First-principles data

Crystal & Symmetry & experimental value & Functional & Result \\
\hline
Bi4 Pd2 Rh1 & C2/m, No. 12 & - & DFT (r2SCAN) & average volume per atom 24.0 Å³ per atom \\
Al1 In1 Sc2 & P4/mmm, No. 123 & - & DFT (r2SCAN) & ħω_p (intraband, unscreened) 3.65 eV; minimum unscreened plasma energy over polarizations 3.56 eV; lowest plasmon energy 13.44 eV; α_s (opaque sample) 46 %; luminous transmittance of a 10 nm thick film 28 %; width of the hyperbolic frequency range 0.00 eV \\
Fe1 Ga1 Pt6 & P4/mmm, No. 123 & - & DFT (r2SCAN) & elastic stiffness C11 328 GPa; elastic stiffness C12 204 GPa; elastic stiffness C13 200 GPa; elastic stiffness C33 330 GPa; elastic stiffness C44 96.2 GPa; elastic stiffness C66 107 GPa \\
BaFe3As3 & P21/m & - & DFT (r2SCAN) & average volume per atom 20.8 Å³ per atom \\
CaLaNiRh & Amm2 & - & DFT (r2SCAN) & unsigned quadrupole coupling constant (QCC) of La 12.3 MHz; frequency of the uppermost La NQR line 2.59 MHz; electric field gradient V_zz at Ni -3.14 ×10²¹ V/m²; EFG asymmetry parameter η at the Ni site 0.43; unsigned quadrupole coupling constant (QCC) of Ni 12.3 MHz; frequency of the uppermost Ni NQR line 6.34 MHz \\
siliceous ferrierite (SiO2) & Immm & SiO2 (quartz, P3121): refractive index = 1.553 (at 589.3 nm, 293 K), size of the birefringence = 0.009 (amethyst quartz); SiO2 (α-quartz, P3121): electronic permittivity = 2.4 & r2SCAN shifted to the HSE06 gap & static index of refraction (electronic only) 1.37; high-frequency dielectric constant 1.88; real part of the complex refractive index at 589 nm 1.38; long-wavelength Δn 0.001; optical anisotropy Δn (589 nm) 0.001; Abbe value 86 \\
Ca3 Si4 Zn4 & Immm, No. 71 & - & DFT (r2SCAN) & imaginary dielectric function ε_2 (interband only) at 3 eV 19; imaginary dielectric function ε_2 (interband only) at 5 eV 7.7 \\
C₁₄H₂₆CdN₂O₁₂ & P1̄, No. 2 & - & r2SCAN + SOC & spin-orbit-induced spin splitting in the valence band 0.00 meV; valence-band spin-splitting strength α_v 0.00 eV Å; spin-orbit-induced spin splitting in the conduction band 0.00 meV; spin-splitting strength α in the conduction band 0.00 eV Å \\
Fe2 K1 Se3 & Cmcm, No. 63 & - & r2SCAN shifted to the HSE06 gap & theoretical excess of the optical onset over the energy gap 0.23 eV; direct absorption edge (α = 10 μm⁻¹) 2.34 eV; direct optical absorption coefficient α at λ = 589 nm 0.00 per μm; photovoltaic efficiency limit of a 0.5 μm film from direct optical transitions 16.3 % \\
ZnSnSbP & I212121 & - & r2SCAN+rVV10 & compression modulus 60 GPa \\
B8 Cr3 V9 & P2/m, No. 10 & - & DFT (r2SCAN) & average volume per atom 9.5 Å³ per atom \\
Ag1 O6 W1 Zn2 & P1, No. 1 & - & DFT (r2SCAN) & conduction-band effective mass 9.50 mₑ \\
F3 Fr1 Mn1 & R3̄m, No. 166 & - & r2SCAN+U & Mn 3d orbital occupancy per atom 5.2; occupied Mn 3d band center relative to the valence band maximum -1.94 eV; F 2p orbital occupancy per atom 5.8; occupied F 2p band center relative to the valence band maximum -3.91 eV \\
Al5 Ga3 Sr2 & Ibam, No. 72 & - & DFT (r2SCAN) & L* value 82; CIE 1976 a* coordinate 1; yellowness (b*) -3; C*_ab 3 \\
Ca3 Cd1 N1 & Pm3̄m, No. 221 & - & hybrid DFT (HSE06) & theoretical minimum vertical gap between the valence and conduction bands 0.56 eV \\
Al4 Ga5 Zn2 & P1̄, No. 2 & - & DFT (r2SCAN) & mean Bader basin volume V_Bader of Zn 15.9 Å³; mean Bader basin volume V_Bader of Ga 18.4 Å³; mean Bader basin volume V_Bader of Al 14.0 Å³ \\